Simulation summary

Calculations on V2Fe4ZnSi(1 0 3) (P4/mmm) with DFT-r2SCAN yield an E_surf of 2.5 J/m².
Experimentally, Ge (Fd-3m) has a surface energy of 1.06 J/m² ({111} implied). Calculations on the (10-12) surface of hexagonal-diamond Ge (P63/mmc) with DFT-r2SCAN yield an E_surf of 1.2 J/m².
Calculations on the (121) surface of SmTaON2 (Pnma) with r²SCAN+rVV10 yield an E_surf of 1.7 J/m².
With DFT-r2SCAN, we obtain for Tl2RaGeTe4(1 0 0) (P2_1/c) an E_surf of 0.1 J/m².
Calculations on the (221) surface of MnCo3Ga8 (P4/mmm) with DFT-r2SCAN yield an E_surf of 1.3 J/m².
Calculations on Ni3Pd4(1 0 3) (I4/mmm) with DFT-r2SCAN yield an E_surf of 1.7 J/m².
With DFT-r2SCAN, we obtain for LaAl7V6O18(02-21) (R-3) (remark: may be polar) an E_surf of 1.4 J/m².
Calculations on the (110) surface of FrPtTlSb2 (Cmcm) with DFT-r2SCAN yield an E_surf of 0.1 J/m².
With DFT-r2SCAN, we obtain for Cs4(CN)Br3(3 1 1) (Aem2) an E_surf of 0.2 J/m².
Calculations on FeWBr3Cl3(0 1 0) (Pmma) with r²SCAN+U+rVV10 (remark: perhaps lowered by a distortion) yield an E_surf of 0.1 J/m².
With DFT-r2SCAN, we obtain for the (100) surface of NaCuMn3Se4 (P-43m) (remark: perhaps lowered by a distortion) an E_surf of 0.5 J/m².
Calculations on AlSi3C3N(11-20) (P3m1) with DFT-r2SCAN yield an E_surf of 2.9 J/m².
Calculations on the (01-12) surface of Th2AsON (P3m1) with r²SCAN+rVV10 yield an E_surf of 1.3 J/m².
Calculations on Ni8Sn(2 1 1) (I4/mmm) with DFT-PBEsol yield an E_surf of 2.2 J/m².
With DFT-r2SCAN, we obtain for Cs2IF(11-26) (R-3m) an E_surf of 0.1 J/m².
Calculations on As2TeSeS(1 0 0) (P2_1/m) with r²SCAN+rVV10 yield an E_surf of 0.2 J/m².
With DFT-r2SCAN, we obtain for MgNiTi4N6(0 0 1) (P2_1/m) an E_surf of 1.5 J/m².
When Fe2O3 (R-3c) is measured, the mean surface energy is 1.35 J/m² (300 K). With DFT-r2SCAN, we obtain for alpha-Fe2O3(0001) (R-3c) an E_surf of 1.3 J/m².
Calculations on the (100) surface of B5O3N3 (Ama2) with DFT-r2SCAN (remark: may be polar) yield an E_surf of 4.2 J/m².
Calculations on NaSr2CdSnBi(10-11) (P3m1) with r²SCAN+rVV10 (remark: may be polar) yield an E_surf of 0.7 J/m².
Calculations on CuMn3F8(1 1 -1) (C2/m) with r²SCAN+U (remark: may be polar) yield an E_surf of 0.5 J/m².
With DFT-r2SCAN, we obtain for Mn2Fe5(0 1 0) (P-1) an E_surf of 2.1 J/m².
Calculations on the (102) surface of BaMgS2 (Pnma) with DFT-r2SCAN yield an E_surf of 0.6 J/m².
With r²SCAN+rVV10, we obtain for CsEuMgF6(1 0 1) (Imma) an E_surf of 0.5 J/m².
Calculations on alpha-Ta3P(1 1 0) with DFT-r2SCAN yield an E_surf of 2.2 J/m².
Calculations on Zn2In2S5(10-14) (R3m) with r²SCAN+rVV10 yield an E_surf of 0.5 J/m².
Calculations on Ti2Fe3Al(10-12) (P6_3/mmc) with DFT-r2SCAN yield an E_surf of 2.5 J/m².
Calculations on PbSn2(3 1 2) (C2/m) with DFT-r2SCAN yield an E_surf of 0.6 J/m².
Calculations on Heusler Co2FeGe(1 1 1) with DFT-r2SCAN yield an E_surf of 2.4 J/m².
Calculations on Lu5Cu3O12(1 1 1) (I2_13) with r²SCAN+U (remark: may be polar) yield an E_surf of 0.8 J/m².
Calculations on Tl2W2O7(1 0 1) (P-1) with DFT-r2SCAN (remark: perhaps lowered by a distortion) yield an E_surf of 0.2 J/m².
With DFT-r2SCAN, we obtain for the (0 1 -1) face of Zn2(SeO3)(SeO4) (P1) an E_surf of 0.4 J/m².